Simulation summary

crystal & symmetry & system & method & remark & result \\
\hline
Cs2PdH4 & P42/mnm & (100) surface, 9.2 Å film & hybrid DFT (HSE06) & - & ionization potential (IP) 4.88 eV \\
Fe$_{2}$Si & P4/mmm, No. 123 & substitutional Co impurity at the Fe site (next to 12 Fe and 2 Si), on 1 of 16 sublattice sites & PBEsol+DMFT & - & largest persistent d-electron local moment in the paramagnet 2.231 μ_B; highest instantaneous on-site magnetic moment of the d electrons 2.558 μ_B \\
Cr$_{3}$Zn$_{2}$O$_{8}$(100) & C2/m, No. 12 & t$_{film}$ = 4.7 Å & hybrid DFT (HSE06) & - & ionization potential (IP) 6.64 eV \\
Al$_{3}$ZnLi$_{2}$Ni$_{3}$Sc$_{3}$ & Imm2, No. 44 & - & DFT (r2SCAN) & - & average volume per atom 14.5 Å3/atom \\
In$_{2}$RuY$_{6}$ & P31m, No. 157 & - & hybrid DFT (HSE06) & - & near-Fermi-level density of states (DOS, window half-width ≈ 0.4 eV) 0.902 states/eV per atom \\
D022 Al$_{3}$Nb & - & substitutional Ru impurity at the Nb site, on 1 of 9 sublattice sites & DFT (PBEsol) & - & near-Fermi-level density of states (DOS, window half-width ≈ 0.4 eV) 0.227 states/eV per atom \\
Al$_{2}$ZnAu$_{8}$(001) & P$\bar{1}$, No. 2 & t$_{film}$ = 19.8 Å & DFT (PBEsol) & doubtful: the cells may differ in a second way, such as a distortion that only some of them made, so their differences needn't come from the stated change & near-Fermi-level density of states (DOS, window half-width ≈ 0.2 eV) 0.310 states/eV per atom \\
ZrSnGe$_{2}$O$_{7}$ & C2, No. 5 & - & SCAN & - & calculated largest energy gap near the Fermi level 3.310 eV; calculated electronic gap between occupied and empty levels 3.310 eV \\
La$_{4}$Mg$_{3}$ & Cmmm, No. 65 & neutral Mg vacancy (site 2 of 2), 28-atom simulation cell & DFT (r2SCAN) & - & near-Fermi-level density of states (DOS, window half-width ≈ 0.4 eV) 1.336 states/eV per atom \\
Hg6SeTe5 & Pm & neutral Te vacancy (site 2 of 5), 24-atom cell, from the pure elements & DFT (PBEsol) & - & formation energy 1.47 eV \\
CuGaTe2 & P3m1 & - & mBEEF & - & near-Fermi-level density of states (DOS, window half-width ≈ 0.2 eV) 0.181 states/eV per atom; average electron speed at the Fermi level 2.947 10⁵ m/s \\
GeSi$_{3}$ & P3m1, No. 156 & neutral Si vacancy (site 4 of 6), Ge-rich environment, 32 atoms per supercell & PET-OMAD-S (machine-learned potential) & - & formation energy 3.39 eV \\